Calculated properties

We ran r2SCAN-D4//ωB97X-D3(BJ) on the gas-phase dissociative electron attachment e⁻ + TeF5 → TeF4 + F⁻ (remark: not checked against measurements) and found that its thermochemical onset at 0 K is -1.32 eV.